First-principles data

Compound & Symmetry & Functional & Result \\
\hline
HfIn2I6 & #148 & r2SCAN+rVV10 & second-order elastic constant C11 24.5 GPa; second-order elastic constant C12 15.3 GPa; second-order elastic constant C13 8.1 GPa; second-order elastic constant C33 18.6 GPa; second-order elastic constant C44 6.7 GPa; second-order elastic constant C14 2.9 GPa \\
Zn2Mg10La & #69 & DFT-r2SCAN & second-order elastic constant C11 77.7 GPa; second-order elastic constant C12 27.0 GPa; second-order elastic constant C13 24.1 GPa; second-order elastic constant C22 82.4 GPa; second-order elastic constant C23 26.3 GPa; second-order elastic constant C33 89.1 GPa \\
In11Sb3O24 & P1 & DFT-r2SCAN & second-order elastic constant C44 50.8 GPa; second-order elastic constant C55 64.0 GPa; second-order elastic constant C66 59.8 GPa; second-order elastic constant C14 -1.9 GPa; second-order elastic constant C15 -16.4 GPa; second-order elastic constant C16 2.9 GPa \\
MgBa3Si2 & #72 & DFT-r2SCAN & second-order elastic constant C44 14.3 GPa; second-order elastic constant C55 20.6 GPa; second-order elastic constant C66 20.9 GPa \\